Crystal & Space group & System & Method & Result \\
\hline
Zn2SnPbW2O12 & P-3 & on the lattice of Zn2SnGeW2O12 & GW (G0W0 from r²SCAN) & calculated minimum direct energy gap 3.209 eV \\
lithium niobite (LiNbO$_{2}$) & - & -3.6% uniaxial deformation along [11-20] & r2SCAN meta-GGA & electron effective mass m* 1.28 mₑ \\